DFT results

We ran r2SCAN ΔSCF on r2SCAN+rVV10 geometries on a surface Cu atom (bonded to 9 Cu, and to I and Sn of the adsorbate; level with the adsorbate-free surface's top heavy atom; one of 2 alike) beside reacted SnI4 (split into I2Sn (on Cu) and 2 × I (on Cu)) on bare Cu(111) (coverage 1.14 per nm²) (remark: its lab check passed, but had no case like this; other products may be lower) and found that its Cu 2p3/2 XPS peak position on a Fermi-referenced binding-energy scale calibrated with one measured line is 932.88 eV, its Cu 2p3/2 binding energy shift relative to the substrate peak is 0.08 eV, its initial-state component of the Cu 2p3/2 binding energy shift with respect to the substrate line is 0.01 eV and its relaxation contribution to the Cu 2p3/2 chemical shift with respect to the substrate peak is 0.07 eV.